First-principles data

LDA+U predicts that NaLiCuW₂O₈ [P1] has a net moment of 0.08 μB per atom.

MACE-MPA-0 (machine-learned potential) gives InAl₂GaO₆ [R3] a bulk modulus of 192 GPa.

PBEsol gives a (100)-oriented surface of Ti₂VMoN₂ [Imm2] (film thickness 4.0 Å) a surface energy of 2.03 J/m².

rigid-ion Morse (force field) gives ordered Sn₀.₅Ge₀.₅O₂ [Immm] a volume of 10.7 Å³ per atom.

PBE predicts that a (010)-oriented surface of ordered NiGe₀.₅Si₀.₅ [Pmc2₁] (film thickness 17.2 Å) has a surface energy of 1.90 J/m².

MS2 predicts that an isolated sheet of TaMoS₂Se₂ [Cm] (1L) (remark: doubtful: it includes the strain energy of another functional's geometry) has an energy of formation of -0.87 eV per atom.

PBEsol predicts that Al on the Si site (AlSi) (site 1 of 2) in ordered Ge₀.₅Si₂.₅N₄ [I4̄] (substituted fraction x = 1/10) has a net spin moment of the cell of 0.999 μB and a largest spin moment on one atom of 0.080 μB.

PBE gives Ni₂Ga₃ [P3̄m1] a density of states within about 0.2 eV of the Fermi level of 0.288 states/eV per atom.

AM05 predicts that a (112̄0)-oriented surface of Al₃P₂As [P3m1] (film thickness 3.9 Å) has an electron affinity of 3.54 eV.

r2SCAN predicts that a (101̄0)-oriented surface of Ta₂TiC₃ [P3̄m1] (film thickness 10.8 Å) (remark: doubtful: it includes the strain energy of another functional's geometry) has a surface energy of 3.93 J/m².

PBE+D3(BJ) predicts that Se on the I site (SeI) (next to 2 I) in SbI₃Cl₈ [P1̄] (x_Se = 16.7%) has a net spin moment of the cell of 1 μB and a largest spin moment on one atom of 0.178 μB.

PBE gives a (001)-oriented surface of Mo₂Fe [Fmmm] (film thickness 6.4 Å) (remark: doubtful) a net moment of 0.76 μB per atom.

r²SCAN+D3(BJ) gives ZrSe2 [P21/c] an energy of formation of -1.49 eV per atom.

HSE06@PBE gives a (010)-oriented surface of Mg₃Se₂S [Cmc2₁] (film thickness 3.6 Å) a theoretical smallest direct gap of 4.237 eV.

revPBE+D3(BJ) predicts that an isolated sheet of Bi2Te3-type In₂Te₃ (N = 3 layers) has a density of states within about 0.2 eV of the Fermi level of 0.304 states/eV per atom.

PBE gives a neutral Sn-on-Si antisite (SnSi) (site 1 of 4) in Sn₂Si₄C₃Ge₃ [P3m1] (36 atoms/cell) a density of states within about 0.4 eV of the Fermi level of 0.120 states/eV per atom.

PBE predicts that Cu on the Be site (CuBe) in BeZnO₂ [I4̄2d] (substituted fraction x = 1/8) has a lattice constant a of 4.315 Å, a lattice constant c of 8.258 Å, a mean distance from the doped site to its 4 nearest neighbours of 1.956 Å and a change in volume per atom of 3.656 %.

LDA gives a neutral Sb vacancy (VSb) (site 1 of 6) in ordered In₀.₅Ga₀.₅Sb [P3m1] (36 atoms/cell) (remark: doubtful) a net spin moment of the cell of 0.017 μB and a largest spin moment on one atom of 0.001 μB.

PBE gives a (100)-oriented surface of SrCu₂O₃ [Pmmn] (film thickness 4.0 Å) (remark: doubtful: the gap is so narrow that the bands may be crossed or inverted) a theoretical band gap of 0.04 eV.

PBEsol gives Si₄C₃Ge [Pm] a lattice constant a of 5.406 Å, a lattice constant b of 3.187 Å, a lattice constant c of 5.787 Å and a β of the conventional cell of 90.32 °.

SevenNet-l3i5 (machine-learned potential) predicts that TiGeSi₂N₄O₂ [P1] has a bulk modulus of 108 GPa.

LDA predicts that an isolated sheet of 2H-NbS₂ (1L) has a work function of 6.33 eV.

PET-OMAD-S (machine-learned potential) predicts that a neutral Zn vacancy in B2 AuZn [Pm-3m] (32-atom cell, Zn-rich) has a defect formation energy of 0.79 eV.

PBEsol predicts that Pb₂NiWO₆ [Fm3̄m] (remark: doubtful) has a mean electron mass of 0.69 electron masses.